DFT results

According to r²SCAN, pyrite-type CdS₂ in Pa3̄ has a lattice thermal conductivity along a at 300 K by the Boltzmann equation in r2SCAN of 2.84 W/(m K), a lattice thermal conductivity along b at 300 K by the Boltzmann equation in r2SCAN of 2.84 W/(m K), a lattice thermal conductivity along c at 300 K by the Boltzmann equation in r2SCAN of 2.84 W/(m K), a free path beyond which half of the heat is carried at 300 K by the Boltzmann equation in r2SCAN of 43.0 nm, a mean lattice thermal conductivity with one isotope of each element at 300 K by the Boltzmann equation in r2SCAN of 2.86 W/(m K) and a share of the heat-carrying phonons' scattering that is by four-phonon collisions at 300 K by the Boltzmann equation in r2SCAN of 9.8 %.